Sr2TiO(AsO4)2 (space group Cc) was studied in r²SCAN, where its average atomic basin volume of strontium from Bader analysis equals 16.6 Å3, its average atomic basin volume of titanium from Bader analysis equals 7.0 Å3, its average atomic basin volume of arsenic from Bader analysis equals 7.5 Å3 and its average atomic basin volume of oxygen from Bader analysis equals 14.3 Å3. FrTiI3 (francium titanium iodide) (space group C2/m) was studied in r2SCAN+U+rVV10, where its Ti–I nearest-neighbor distance equals 2.92 Å and its Fr–I nearest-neighbor distance equals 4.11 Å. MoCoPt6 (space group C2/m) was studied in r²SCAN (remark: metallic, and in good metals electrons carry most of the heat), where its bulk-to-shear modulus ratio equals 2.59, its P-wave velocity VP equals 4.62 km/s, its sound velocity vT (shear mode) equals 2.33 km/s, its mean sound velocity vm equals 2.62 km/s, its Debye temperature equals 317 K and its minimum lattice thermal conductivity κ_min equals 0.86 W m-1 K-1. the Sc-Zr-Ir compound ScZr2Ir (space group Immm) was studied in r²SCAN, where its CIE L* equals 80, its a* equals -2, its CIELAB b* (+ yellow, − blue) equals 3 and its chroma (C*ab) equals 4. Within r²SCAN, TiMnCo2 (space group P4/mmm) is found to have a magnetic moment of 1.25 μB/atom. Within r2SCAN+rVV10, CaCuScTe3 (space group Pnma) is found to have a conduction-band effective mass of 0.68 m0. Sr2SF2 (space group P-3m1) was studied in r²SCAN, where its strontium electric field gradient (Vzz) equals -1.57 ×10²¹ V/m², its EFG asymmetry (Sr) equals 0.00, its abs(CQ) for Sr equals 11.6 MHz, its highest-frequency Sr NQR line equals 1.94 MHz, its sulfur electric field gradient (Vzz) equals 1.29 ×10²¹ V/m² and its EFG asymmetry (S) equals 0.00. SrThV2O8 (strontium thorium vanadium oxide) (space group I-4m2) was studied in HSE06, where its theoretical smallest direct gap equals 4.58 eV, its theoretical fundamental gap including spin–orbit effects equals 4.58 eV and its theoretical smallest direct gap including spin–orbit coupling (SOC) equals 4.58 eV. Within r2SCAN+rVV10, Cs2KScBr6 (cesium potassium scandium bromide) (space group Fm-3m) is found to have a conduction-band effective mass of 3.20 m0. Within r2SCAN+U, Fe6O7F5 (space group Pm) is found to have a theoretical E_gap of 0.75 eV. As2Se3 (space group P2_1/m) was studied in r2SCAN+rVV10, where its intralayer electron effective mass equals 0.15 m0, its n-type DOS effective mass equals 0.26 m0, its electron effective density of states (Nc) at 300 K equals 3.3e+18 cm⁻³, its splitting between the lowest and second-lowest conduction bands equals 0.29 eV, its effective mass of a hole (m*h) equals 0.50 m0 and its hole eff. mass (in-plane) equals 0.49 m0. Within r2SCAN+U+rVV10, CeVBr6 (cerium vanadium bromide) (space group C2/m) is found to have a volume magnetization μ0M of 0.14 T.